Simulation summary

cubic InAs (F-43m), potassium interstitial (K<sub>i</sub>) by DD-RSH-CAM -> K–In nearest-neighbour bond length for charge +1 2.91 Å